Simulation summary

Q: What does r2SCAN meta-GGA give for tetragonal CaNiGeN (P4/nmm)?
A: The mass density is 5.23 g/cm^3, the energy above the lowest-energy combination of other phases is -34 meV/atom, the cohesive energy of the solid is 4.59 eV/atom and the Fermi-level density of states is 0.26 per eV per atom.

Task: estimate the r2SCAN meta-GGA result for PrGaO3 (Pnma).
Answer: mass density 7.33 g/cm^3 and energy above the lowest-energy combination of other phases -10 meV/atom
In the lab, it shows a density of 7.399 g/cm³ (perovskite, from unit-cell volume).

Task: estimate the r2SCAN meta-GGA result for hexagonal La<sub>3</sub>BN<sub>3</sub>F<sub>3</sub> (P6<sub>3</sub>/m).
Answer: mass density 5.83 g/cm^3, energy above the lowest-energy combination of other phases 1 meV/atom and cohesive energy of the solid 6.29 eV/atom

Q: What does r2SCAN meta-GGA give for orthorhombic NaCaAs (Pnma)?
A: The mass density is 2.89 g/cm^3, the energy above the lowest-energy combination of other phases is 34 meV/atom and the cohesive energy of the solid is 3.03 eV/atom.

Task: estimate the r2SCAN meta-GGA result for SrTa2V2O11 (Cm).
Answer: mass density 5.09 g/cm^3, energy above the lowest-energy combination of other phases -4 meV/atom and cohesive energy of the solid 6.61 eV/atom

Q: What does vdW-DF-cx give for CuBS2 (I-42d)?
A: The mass density is 4.11 g/cm^3 and the energy above the lowest-energy combination of other phases is -31 meV/atom.

Task: estimate the r2SCAN meta-GGA result for rhombohedral CaNiO<sub>3</sub> (R-3c).
Answer: mass density 4.85 g/cm^3, energy above the lowest-energy combination of other phases 118 meV/atom and cohesive energy of the solid 4.86 eV/atom

Q: What does r²SCAN+rVV10 give for triclinic Na<sub>2</sub>PdCl<sub>5</sub> (P-1)?
A: The mass density is 2.92 g/cm^3, the energy above the lowest-energy combination of other phases is 33 meV/atom and the cohesive energy of the solid is 3.04 eV/atom.

Task: estimate the DFT (PBEsol) result for hexagonal Hf<sub>3</sub>AsSe<sub>3</sub> (P6<sub>3</sub>/m).
Answer: mass density 8.37 g/cm^3 and Fermi-level density of states 0.55 per eV per atom

Task: estimate the r²SCAN+rVV10 result for Pd2ICl3 (P1).
Answer: mass density 5.02 g/cm^3, energy above the lowest-energy combination of other phases 23 meV/atom and cohesive energy of the solid 2.96 eV/atom

Q: What does DFT (PBE) give for Na2PdAg3 (R-3m)?
A: The mass density is 6.37 g/cm^3, the energy above the lowest-energy combination of other phases is -24 meV/atom, the cohesive energy of the solid is 2.39 eV/atom and the Fermi-level density of states is 0.27 per eV per atom.

Task: estimate the optB86b-vdW result for tetragonal KTlCl<sub>2</sub> (P4/nmm).
Answer: mass density 4.12 g/cm^3 and energy above the lowest-energy combination of other phases 7 meV/atom